Calculated properties

HfPb2GeO8 [No. 35]; mBJ; direction-averaged hole mass mh (harmonic mean) 2.422 m0